Calculated properties

GGA-PBEsol run on InN4Sc2Y (No. 111) finished: direction-averaged optical dielectric constant = 6.841, long-wavelength refractive index n_∞ averaged over polarisation directions = 2.616, birefringence Δn (n_e − n_o) = 0.020
r²SCAN run on AgInO5S (No. 15) finished: direction-averaged optical dielectric constant = 3.291, long-wavelength refractive index n_∞ averaged over polarisation directions = 1.814
r2SCAN+D3(BJ)-ATM run on Rb2NaInI4 (P2/m), +0.75% biaxial strain in the (100) plane finished: direction-averaged optical dielectric constant = 3.388, long-wavelength refractive index n_∞ averaged over polarisation directions = 1.841
GGA-PBEsol run on LaS3Y (No. 63) (remark: doubtful) finished: direction-averaged optical dielectric constant = 7.564, long-wavelength refractive index n_∞ averaged over polarisation directions = 2.750